{"compound": "Pb₂Sn", "space_group": "P3̄m1", "method": "r2SCAN", "calculated band gap Eg [eV]": 0.00}